We ran r2SCAN+U on copper cobalt fluoride (Cu2CoF6) in Cc, #9 (temperature: 300 K) and found that its four phonon percent of heat carrying phonons scattering is 30 and its tunnelling percent of conductivity is 42.
When K6Si2O7 in P21/c, #14 (temperature: 300 K) is calculated with r²SCAN, the four phonon percent of heat carrying phonons scattering is 15 and the tunnelling percent of conductivity is 43.
We ran r²SCAN on RbZn2(BO3)Br2 in R32, #155 (temperature: 300 K) and found that its four phonon percent of heat carrying phonons scattering is 16 and its tunnelling percent of conductivity is 14.
When BaMg2Si2O7 in C2/c (at 300 K) is calculated with r²SCAN, the four phonon percent of heat carrying phonons scattering is 24.
We ran r²SCAN on K2CdP2O7 in C2/c, #15 (temperature: 300 K) and found that its four phonon percent of heat carrying phonons scattering is 15 and its tunnelling percent of conductivity is 24.
We ran r²SCAN on NbP4O12 in C2/c, #15 (temperature: 600 K) and found that its four phonon percent of heat carrying phonons scattering is 16 and its tunnelling percent of conductivity is 38.
We ran r²SCAN on NaBO2 in R-3c (at 300 K) and found that its four phonon percent of heat carrying phonons scattering is 13.
When manganese platinum sulfide (Mn3PtS8) in R-3m, #166 (temperature: 600 K) is calculated with r2SCAN+rVV10, the four phonon percent of heat carrying phonons scattering is 12.
When KPO2NH in R-3, #148 (temperature: 300 K) is calculated with r²SCAN, the four phonon percent of heat carrying phonons scattering is 11 and the tunnelling percent of conductivity is 26.
When Ge3Sb4O12 in I-43d, #220 (temperature: 300 K) is calculated with r²SCAN, the four phonon percent of heat carrying phonons scattering is 7.
We ran r²SCAN on kukharenkoite-(La) (Ba2La(CO3)3F) (temperature: 300 K) and found that its four phonon percent of heat carrying phonons scattering is 6 and its tunnelling percent of conductivity is 20.
We ran r²SCAN on AgP3O9 in C2221 (at 300 K) and found that its four phonon percent of heat carrying phonons scattering is 23.
We ran r²SCAN on ZnH2Se2O8 in P21/c, #14 (temperature: 300 K) and found that its four phonon percent of heat carrying phonons scattering is 12 and its tunnelling percent of conductivity is 21.
When BaMo2O2(P2O7)2 in P21/c (at 300 K) is calculated with r2SCAN+U, the four phonon percent of heat carrying phonons scattering is 13 and the tunnelling percent of conductivity is 28.
We ran r²SCAN on AgScP2O7 in P21/c, #14 (temperature: 300 K) and found that its four phonon percent of heat carrying phonons scattering is 18.
We ran r2SCAN+U on Ba4MnSb3O12 in Im-3m, #229 (temperature: 300 K) and found that its four phonon percent of heat carrying phonons scattering is 9.
We ran r²SCAN on LaO2 in P-1 (at 300 K) and found that its four phonon percent of heat carrying phonons scattering is 14 and its tunnelling percent of conductivity is 8.
We ran r²SCAN on Li2CuP2O7 in C2/c, #15 (temperature: 300 K) and found that its four phonon percent of heat carrying phonons scattering is 10 and its tunnelling percent of conductivity is 8.
When InHf2(PO4)3 in R-3c, #167 (temperature: 300 K) is calculated with r²SCAN, the four phonon percent of heat carrying phonons scattering is 23 and the tunnelling percent of conductivity is 45.
We ran r²SCAN on barium cobalt nitride (BaCoN3) in C2/m, #12 (temperature: 300 K) and found that its four phonon percent of heat carrying phonons scattering is 10 and its tunnelling percent of conductivity is 7.
When Pd(SO4)2 in C2/m, #12 (temperature: 600 K) is calculated with r2SCAN+rVV10, the four phonon percent of heat carrying phonons scattering is 17 and the tunnelling percent of conductivity is 9.
We ran r²SCAN on strontium copper tin oxide (SrCu3Sn4O12) in Im-3, #204 (temperature: 300 K) and found that its four phonon percent of heat carrying phonons scattering is 4 and its tunnelling percent of conductivity is 3.
We ran r2SCAN+U on alpha-quartz-type FePO4 in P3121, #152 (temperature: 300 K) and found that its four phonon percent of heat carrying phonons scattering is 7 and its tunnelling percent of conductivity is 11.
When ZnSeO4·H2O in C2/c, #15 (temperature: 300 K) is calculated with r²SCAN, the four phonon percent of heat carrying phonons scattering is 10 and the tunnelling percent of conductivity is 13.